formula, symmetry, system, functional, remark, result
Pt2HfMgSbAs, "Fdd2, no. 43", -, DFT-PBEsol, -, formation energy -0.82 eV/atom
PdZrWSe6, -, "As substituting for Se (site 4 of 6) in a sheet, 1 in 18", DFT-HSE06, -, density of states within about 0.4 eV of the Fermi level 0.196 states/eV per atom
Hf3Pd2NiGaAl2, Amm2, -, DFT-r2SCAN, -, volume 16.6 Å³/atom
Al4Co5Ge, "P4/mmm, no. 123", "Ni_{Co} center (site 2 of 3), 1 in every 20 substituted", DFT-PBEsol, -, density of states within about 0.4 eV of the Fermi level 0.534 states/eV per atom; spin polarisation near the Fermi level 12.63 %; net spin moment of the cell 5.668 μB; largest spin moment on one atom 0.589 μB
Zr4TeSe3, Pmm2, -, DFT-PBEsol, -, mean distance from Se to its 6 nearest neighbours 2.746 Å
Al2Fe5 (10-11) surface, "R-3m, no. 166", 10.2 Å thick, DFT-r2SCAN, -, work function 4.14 eV
Ga2CuAsSe2, "I-4m2, no. 119", "Cl_{Se} center, 1 in every 10 substituted", DFT-HSE06, -, computed widest gap near the Fermi level 0.780 eV; computed gap between filled and empty levels 0.000 eV
Pt2SnSe6, "P-31m, no. 162", "two-dimensional crystal, 1 layer thick", r2SCAN+D3(BJ), -, electron effective mass 0.61 m_e
Ga4Mg2Ca3 (110) surface, "C2/m, no. 12", 12.4 Å thick, DFT-PBEsol, -, mean distance to the nearest neighbour 2.788 Å; distance between the film's outermost nuclei 11.16 Å; shortest distance between two atoms 2.535 Å
Sc2SbSe, "Pnma, no. 62", -, DFT-r2SCAN, -, volume 23.4 Å³/atom
SnMn2S4, "Cmmm, no. 65", "N_{S} center (5-fold site), 1 in every 16 substituted", PBEsol+DMFT, -, largest lasting moment of a d shell in the paramagnet 4.724 μB; largest instantaneous moment of a d shell 4.755 μB
W2VMoSe8, "P2, no. 3", -, DFT (LDA), doubtful: it includes the strain energy of another functional's geometry, formation energy -0.51 eV/atom
W2S2SeTe, "P3m1, no. 156", "Po_{Te} center (site 1 of 2), 1 in every 8 substituted", r2SCAN+rVV10, -, lattice constant a 3.287 Å; lattice constant c 26.28 Å; mean distance from the doped site to its 3 nearest neighbours 2.788 Å; change in volume per atom 0.237 %
K2NiF4-type barium orthostannate (100) surface, -, 6.2 Å thick, HSE12, -, electron affinity 1.50 eV
Cu2SiS3 (110) surface, "Cmc2_1, no. 36", 10.9 Å thick, EV93, -, ionization potential 4.85 eV
Mo5W6Nb, "Immm, no. 71", -, AM05, -, density of states within about 0.4 eV of the Fermi level 0.492 states/eV per atom
Sn2AuLa5, "Pbam, no. 55", -, PET-MAD-S 1.6 (machine-learned potential), -, bulk modulus 49 GPa
Pt2Au, I4/mmm, "(110) surface, 9.9 Å film", DFT-r2SCAN, -, surface energy 1.72 J/m2
In3Sc2Y2N7, "R3m, no. 160", "neutral Sc_{Y} center (site 1 of 2), 42-atom supercell", DFT-HSE06, -, computed widest gap near the Fermi level 2.166 eV; computed gap between filled and empty levels 2.166 eV
CuPt4Co3, "P4/mmm, no. 123", -, DFT-PBEsol, -, volume 13.0 Å³/atom
Al2SiSe, "I-42d, no. 122", -, WC, -, formation energy -0.29 eV/atom
Zn5NiPd, "P4/mmm, no. 123", "Al_{Zn} center (14-fold site), 1 in every 20 substituted", DFT-r2SCAN, -, density of states within about 0.4 eV of the Fermi level 0.351 states/eV per atom
Tl9Pd13, "P-3m1, no. 164", "neutral V_{Pd} center (site 2 of 4), 44-atom host supercell, Tl-rich regime", DFT-PBEsol, -, formation energy 0.55 eV
Fe4NbB2, -, "slab model of the (100) surface, thickness ≈ 8 Å, indices referred to the ordered cell", DFT-PBEsol, -, density of states within about 0.2 eV of the Fermi level 0.900 states/eV per atom; spin polarisation near the Fermi level 2.65 %; largest spin moment on one atom 2.252 μB